Computed values

SOGGA run on Cu3SbS4 (space group P-43m) finished: density of states within about 0.2 eV of the Fermi level = 0.238 states/eV per atom
r2SCAN run on TiRh2Al5 (space group Cm), +1.6% uniaxial strain along [001] finished: density of states within about 0.2 eV of the Fermi level = 0.486 states/eV per atom, energy relative to the unstrained cell = 1.922 meV/atom, uniaxial stress, positive in tension = 2.545 GPa
v2-sregTM run on L21 Ni2CuSn, +4.5% shear deformation between [110] and [001] finished: density of states within about 0.2 eV of the Fermi level = 0.537 states/eV per atom, mean Fermi velocity = 6.206 10⁵ m/s
r2SCAN+D3(BJ) run on Pt3TeS3Se2 (space group P3m1), under biaxial strain of -3% in the (0001) plane, other dimensions fixed finished: density of states within about 0.2 eV of the Fermi level = 0.156 states/eV per atom, energy relative to the unstrained cell = 30.13 meV/atom, mean in-plane stress, positive in tension = -8.447 GPa
GFN1-xTB (tight binding) run on ZrNbS4 (space group P2/m) (remark: doubtful: it relaxed to a cell whose proportions differ from the given one's by over 8%) finished: density of states within about 0.2 eV of the Fermi level = 1.245 states/eV per atom
PBEsol run on D022 NbNi3, -1.5% biaxial strain parallel to (001) finished: density of states within about 0.2 eV of the Fermi level = 0.408 states/eV per atom, mean Fermi velocity = 4.086 10⁵ m/s, energy relative to the unstrained cell = 6.439 meV/atom, mean in-plane stress, positive in tension = -5.641 GPa
PBEsol run on L12 FePd3, -2.4% axial strain in the [110] direction finished: density of states within about 0.2 eV of the Fermi level = 0.859 states/eV per atom, mean Fermi velocity = 2.784 10⁵ m/s, spin polarisation near the Fermi level = -52.10 %, largest spin moment on one atom = 3.310 μB, energy relative to the unstrained cell = 6.657 meV/atom, uniaxial stress, positive in tension = -6.515 GPa; vs lab value: unstrained FePd3 (Cu3Au type, Pm-3m): ordered moment = 2.7 μB (for Fe)
PBEsol run on In2AlPSb2 (space group F222) finished: density of states within about 0.2 eV of the Fermi level = 0.413 states/eV per atom
LDA run on NbPtS2Se2 (space group Pm), at 3 GPa finished: density of states within about 0.2 eV of the Fermi level = 0.489 states/eV per atom
PBEsol+D3(BJ) run on krypton(II) fluoride (KrF2) (space group Fm-3m), under 4 GPa pressure (remark: doubtful: a missing or small moment may come from starting with too little spin, or none) finished: density of states within about 0.2 eV of the Fermi level = 2.657 states/eV per atom, mean Fermi velocity = 1.132 10⁵ m/s, enthalpy relative to the I4/mmm structure = 720.4 meV/atom
HSE06 run on Ni3Cu2 (space group R-3m) finished: density of states within about 0.2 eV of the Fermi level = 0.263 states/eV per atom, spin polarisation near the Fermi level = -18.19 %, largest spin moment on one atom = 1.030 μB
vdW-DF-C09 run on CaScAl6 (space group P4/mmm) finished: density of states within about 0.2 eV of the Fermi level = 0.352 states/eV per atom
PBEsol run on CrAg2 (space group Cmcm), on the lattice of CrPt2 finished: density of states within about 0.2 eV of the Fermi level = 0.709 states/eV per atom, spin polarisation near the Fermi level = 35.66 %, largest spin moment on one atom = 3.336 μB
WC run on TiPt5P (space group P4/mmm), +3% biaxial strain parallel to (001) finished: density of states within about 0.2 eV of the Fermi level = 0.685 states/eV per atom
PBEsol run on Pb2CGe (space group R3m), +0.75% uniaxial strain along [0001] finished: density of states within about 0.2 eV of the Fermi level = 0.270 states/eV per atom, mean Fermi velocity = 5.650 10⁵ m/s, energy relative to the unstrained cell = 0.349 meV/atom, uniaxial stress, positive in tension = 0.522 GPa
r2SCAN run on SrCuO2 (space group Cmcm), under 10 GPa pressure finished: density of states within about 0.2 eV of the Fermi level = 0.163 states/eV per atom